DFT results

Crystal  System  Theory  Remark  Result
w-aluminum nitride  vacancy-B pair (VN–BAl), net spin 0 μB at charge +1 and 1 μB at charge 0  HISS  such values missed their lab check  vertical transition energy for radiative electron capture, initial charge state +1 0.54 eV; vertical optical transition energy for electron ionization at q = 0 2.49 eV; vertical emission energy for recombination of a valence band hole with the defect in charge state 0 4.13 eV; vertical hole photoionization energy of the defect in charge state +1 6.08 eV
amorphous In-Zn oxide (In:Zn = 1:3)  In atom (bonded to 4 O; to 5 O without the defect; 1.93 Å from the defect) at an O vacancy (charge 0; the missing O was bonded to 2 In and 1 Zn; nearest metals Zn at 1.2 Å, In at 1.9 Å, In at 2.1 Å, Zn at 3.2 Å and Zn at 3.4 Å)  LAK on r²SCAN geometries  such values missed their lab check, which had only other elements; a learned potential made the glass  C_Q(¹¹⁵In) -296 MHz
bixbyite-structure In2O3(111) fluorinated to 3.4 F per nm²  reaction In* + 3 F* + NH3(g) → In vacancy + InF2(NH2)(g) + HF(g) at a top In atom (originally bonded to 3 O and 3 F), 1.78 nm² cell  rev-vdW-DF2//r²SCAN+rVV10  r2SCAN+rVV10 missed its lab check on which materials etch  overall reaction energy per removed atom 5.82 eV
gas-phase protolysis Ta(N(CH3)2)5 + CH3OH → Ta(N(CH3)2)4(CH3O) + HN(CH3)2  -  PW6B95-D3(BJ)//ωB97X-D3(BJ)  the same calculation in ωB97M-V missed its lab check on transition metals' reaction enthalpies  enthalpy of reaction at 298 K -56.8 kJ mol⁻¹
5-layer stack of InSe in AbbA BccB AbbA BccB CaaC stacking  sites lettered from the bottom, anions in capitals  rev-vdW-DF2  not checked against measurements  VBM relative to the vacuum level above -5.592 eV; CB edge position vs. top vacuum level -5.072 eV
WF6 + Ga(CH3)3 → W(CH3)F5 + Ga(CH3)2F (gas-phase ligand exchange)  -  ωB97M-V//ωB97X-D3(BJ) (ωB97X-V for some structures)  not checked against measurements  enthalpy of activation at 298 K (singlet pathway, from separated reactants) 51.5 kJ mol⁻¹
surface dissociation step CH2CN* + * → CHCN* + H* on Al/Ru-terminated RuAl(110)  -  r²SCAN+rVV10//rev-vdW-DF2  the same calculation in rev-vdW-DF2 missed its lab check; the slab's lower magnetic state isn't used  energy barrier for the surface reaction from the adsorbed initial state 0.88 eV
(001)-oriented monoclinic ZrO2 after surface hydroxylation (7.5 × 10¹⁴ OH/cm² in bridging sites)  surface Zr atom (bonded to 6 O, and to O of the adsorbate; 1.1 Å below the adsorbate-free surface's top heavy atom) beside the adsorbed product of the step O-H* + Ti(OiPr)4 → O-Ti(OiPr)3* + iPrOH, coverage 0.93 per nm²  r²SCAN ΔSCF on r²SCAN+rVV10 geometries  its lab check passed, but had no case like this; the product may have lower forms; less sure for a transition metal in a compound  XPS chemical shift of Zr 3d5/2 from the substrate component -0.12 eV; Zr 3d5/2 CLS in the initial-state approximation, relative to the substrate peak -0.22 eV; final-state term of ΔEB(Zr 3d5/2) relative to the substrate peak 0.10 eV